First-principles data

Calculations on the C–O complex (C_i–O_i) in 4H-SiC (polytype 4H, defect charge -1, total spin 1/2, point group close to Cs) with PBEsol on HSE06 geometries yield a total spin-up minus spin-down population of the C atoms of 0.77 electrons, a total spin-up minus spin-down population of the O atoms of 0.01 electrons and a total spin-up minus spin-down population of the Si atoms of 0.22 electrons.